Simulation summary

Compound & Symmetry & System & Functional & Remark & Result \\
\hline
Rb$_{2}$PdCl$_{4}$F$_{2}$ & C2/m & palladium-site cobalt (Co$_{\mathrm{Pd}}$), 1 in every 4 substituted & r²SCAN & - & calculated largest E$_{g}$ near the Fermi energy 0.952 eV; calculated occupied-unoccupied gap 0.051 eV \\
MoCr4 & I4/m & (100) surface, 6.5 Å film & r²SCAN & - & mean nearest-neighbor separation 2.374 Å; film thickness measured between the outermost atomic centers 5.262 Å; shortest interatomic distance d$_{min}$ 2.271 Å \\
IrSiTe & P21/c & - & HSE06 & - & atomic volume 19.1 Å³ per atom \\
SrPtIn(001) & P2$_{1}$3 & 7.0 Å thick film & HISS & - & calculated band gap 0.00 eV \\
InGaBP$_{3}$ & Imm2 & neutral antisite gallium on the phosphorus sublattice (Ga$_{\mathrm{P}}$) (next to 2 B), supercell of 30 atoms & r²SCAN & doubtful: the result may have an error that comes from the set-up or the analysis & average nearest-neighbor outward relaxation at the defect site 0.168 Å \\
AgS$_{2}$ & P2/c & neutral sulfur vacancy (V$_{\mathrm{S}}$) (site 2 of 2), sulfur-rich, 24 atoms/cell & r²SCAN & - & ΔE$_{f}$ 1.24 eV \\
InAl$_{2}$P$_{2}$Sb(100) & I$\bar{4}$m2 & 6.2 Å thick film & HSE06 & - & mean nearest-neighbor separation 2.450 Å; film thickness measured between the outermost atomic centers 4.852 Å; shortest interatomic distance d$_{min}$ 2.350 Å \\
VMoN(100) & P4/nmm & 4.3 Å thick film & PBEsol & - & electronic density of states near the Fermi level (within about 0.2 eV) 1.038 states/eV per atom \\
MgAl$_{23}$N$_{16}$As$_{8}$ & P3m1 & - & PBEsol & - & electronic density of states near the Fermi level (within about 0.4 eV) 0.119 states/eV per atom \\
ZrRuAl & Cmcm & - & r2SCAN+SOC & - & calculated band gap 0.00 eV \\
MnAu6Ag2 & C2/m & - & LDA & - & electronic density of states near the Fermi level (within about 0.2 eV) 0.307 states/eV per atom; spin polarization near the Fermi level -10.65 %; largest local spin magnetic moment μ$_{spin}$ 4.127 μ_B \\
AuAgIn$_{4}$ & P4/mmm & neutral antisite gold on the indium sublattice (Au$_{\mathrm{In}}$), 24-atom simulation cell, with respect to the elemental phases & HSE06 & doubtful: it includes the strain energy of another functional's geometry & ΔE$_{f}$ 0.34 eV \\
BeCd2O3 & Cmc21 & Hg substituting for Cd, 1 in 16 & PBEsol & - & calculated largest E$_{g}$ near the Fermi energy 0.609 eV; calculated occupied-unoccupied gap 0.609 eV \\
Nb$_{8}$V & I4/mmm & neutral niobium vacancy (Vac$_{\mathrm{Nb}}$) (8-fold site), vanadium-rich, 27 atoms/cell & PET-OMat-S (machine-learned potential) & - & ΔE$_{f}$ 2.58 eV \\
MgB$_{4}$ & Pnma & magnesium-site beryllium (Be$_{\mathrm{Mg}}$), 1 in every 8 substituted & HSE06 & - & calculated largest E$_{g}$ near the Fermi energy 0.574 eV; calculated occupied-unoccupied gap 0.574 eV \\
BaAl$_{2}$Sn$_{2}$(100) & P4/nmm & 10.1 Å thick film & HSE06 & - & electron work function 3.67 eV \\
Cd$_{7}$S$_{2}$Te$_{5}$ & R3m & neutral cadmium vacancy (V$_{\mathrm{Cd}}$) (site 3 of 7), 42-atom simulation cell, with respect to the elemental phases & r²SCAN & - & ΔE$_{f}$ 2.74 eV \\
Hf$_{6}$RhSn$_{2}$ & P$\bar{6}$2m & neutral antisite tin on the hafnium sublattice (Sn$_{\mathrm{Hf}}$) (13-fold site), supercell of 27 atoms & BLYP & - & electronic density of states near the Fermi level (within about 0.4 eV) 0.807 states/eV per atom \\
NaMgIrH6 & F-43m & Mn substituting for Ir, 1 in 4 & SCAN & - & total magnetization of the cell 2 μ_B; largest local spin magnetic moment μ$_{spin}$ 2.021 μ_B \\
Ge3Bi10Se2Te21 & P3 & far pair & SevenNet-0 (machine-learned potential) & doubtful: it includes the strain energy of another functional's geometry & E(pair) − E(isolated defects) 0.103 eV \\
Mg2Pd4AuBi & R-3m & neutral Mg-on-Bi antisite, 32-atom cell & HSE06 & - & electronic density of states near the Fermi level (within about 0.4 eV) 0.318 states/eV per atom \\
TiV$_{3}$O$_{8}$ & Pm & vanadium-site chromium (Cr$_{\mathrm{V}}$) (site 1 of 3), 1 in every 6 substituted & r²SCAN & - & total magnetization of the cell 7 μ_B; largest local spin magnetic moment μ$_{spin}$ 2.274 μ_B \\
NaCl-type BaPo & - & - & HSE06 & - & calculated band gap 2.09 eV \\
InPd$_{4}$Sb$_{3}$(100) & Imm2 & 8.1 Å thick film & rMS-RPBEl & doubtful: it includes the strain energy of another functional's geometry & specific surface energy 0.86 J/m² \\